Simulation summary

| Crystal | Symmetry | System | Method | Remark | Result | experiment |
|---|---|---|---|---|---|---|
| ordered Ga₀.₂Al₀.₈Sb(100) slab | Imm2 | 4.4-Å-thick slab | HSE06 | - | EA 3.52 eV | - |
| Al₃NPAs | Imm2 | Sn incorporated on the Al sublattice (SnAl) (site 1 of 3), substituted fraction x = 1/15 | LDA | - | substitutional energy 1.87 eV | - |
| MoCo₅W₂ | Cmmm | - | MACE-MPA-0 (machine-learned potential) | doubtful: the cell and its end members may not have kept one structure | E_mix (ref. WMo₃ and WCo₃, both P2/m) -4.144 meV/atom | - |
| Sr2MgH6 | P-3m1 | neutral Sr vacancy, 27-atom cell, from the pure elements | SevenNet-0 (machine-learned potential) | - | defect formation energy 3.07 eV | - |
| BiSrS₂F | - | neutral S vacancy (VS) (5-fold site) in a sheet, 20-atom host supercell | PBEsol | doubtful | WF 4.18 eV | - |
| rock-salt scandium nitride(001) slab | Fm3̄m | 13.4-Å-thick slab | SevenNet-0 (machine-learned potential) | - | surface energy per unit area 1.11 J m⁻² | - |
| ilmenite-type LiNbO3 | R-3 | (0001) surface, 4.7 Å film | HSE06@PBE | - | computed VBM–CBM gap 6.05 eV | bulk LiNbO3 (R3c): optical gap 3.7 eV (298 K) |
| ReO3-type tungsten trioxide | - | N incorporated on the O sublattice (NO), 16.7% N doping | HSE06 | - | computed HOMO-LUMO energy gap ΔE_HL 0.000 eV; net spin magnetization integrated over the cell 1 μ_B; maximum atom-resolved spin moment 0.715 μ_B | - |
| WSeTe | P63mc | sheet, 1 layer | LDA | - | computed direct band gap 1.312 eV | - |
| ilmenite-type zinc metatitanate(0001) slab | R3̄ | 9.2-Å-thick slab | r2SCAN | - | surface energy per unit area 0.73 J m⁻² | - |
| In3SbAs2 | Cmc21 | - | PBEsol | - | E_form -0.14 eV atom⁻¹ | - |
| BiSbS₃ | P2₁/m | sheet, 1-layer | PET-OMAD-S+D3(BJ) (machine-learned potential) | - | cleaving energy 0.56 J m⁻² | - |
| Mo₂GaLiO₈ | P1̄ | neutral O vacancy (VO) (site 6 of 8), 24-atom supercell, elemental reference states | LDA | doubtful: it includes the strain energy of another functional's geometry | defect formation energy 5.38 eV | - |
| ZnBe₃STe₂Se | Cm | - | r2SCAN+rVV10 | - | harmonic mean of the directional hole effective masses 0.327 mₑ; G_VRH 42.88 GPa; Young's modulus (Voigt–Reuss–Hill average) 106.7 GPa; highest phonon frequency at q = 0 for the cell used in the calculation 557.1 1/cm; E_mix (ref. Be₃ZnSSe₃ and Be₃ZnSTe₃, both R3m) 21.40 meV/atom | - |
| ScInO₃ | R3c | - | PBEsol | - | length of lattice vector a 5.402 Å; c lattice constant 14.42 Å; ρ 5.682 g/cc; average nearest-neighbour interatomic distance 2.071 Å; minimum atomic pair distance r_min 2.057 Å | - |
| MgHgS2 | P-4m2 | neutral S vacancy, 32-atom cell, from the pure elements | PBE+D3(BJ) | doubtful: it includes the strain energy of another functional's geometry | defect formation energy 2.46 eV | - |
| W₂MoO₉ | Cmmm | - | PBEsol+U | - | computed VBM–CBM gap 0.44 eV | - |
| AlGa₂N₃ | Cm | neutral Ga vacancy (VGa) (site 1 of 4), 24-atom supercell, elemental reference states | PBE | doubtful: it includes the strain energy of another functional's geometry | defect formation energy 7.21 eV | - |
| Ba5SrPbSnO2 | P4/mmm | - | LDA | - | volume per atom 30.0 Å³ per atom | - |
| Zr₂HfCN₂ | I4mm | Mo incorporated on the Hf sublattice (MoHf), substituted fraction x = 1/5 | PBE | - | length of lattice vector a 3.250 Å; c lattice constant 13.85 Å; avg. dopant–NN distance (6 neighbors) 2.329 Å; relative change in volume per atom -0.806 % | - |
| MgSe (magnesium selenide) | - | (11-20) film, thickness ≈ 8 Å | r2SCAN | - | computed VBM–CBM gap 3.54 eV | - |
| BVO₄ | I4̄ | F incorporated on the O sublattice (F_O), substituted fraction x = 1/16 | PBEsol | doubtful | relative change in volume per atom -2.468 % | - |
| NiCo₃Si₈ | I4/mmm | neutral C at an interstitial site (Cᵢ), 24-atom host supercell | r2SCAN | - | N(E) within ~0.4 eV of E_F 0.169 states/eV per atom | - |
| Al₆P₄SbAs | Cm | - | PET-MAD-S 1.6+D3(BJ) (machine-learned potential) | - | G_VRH 42.07 GPa; Young's modulus (Voigt–Reuss–Hill average) 105.8 GPa; highest phonon frequency at q = 0 for the cell used in the calculation 438.6 1/cm; E_mix (ref. Al₃P₂As and Al₃P₂Sb, both Imm2) 8.757 meV/atom | - |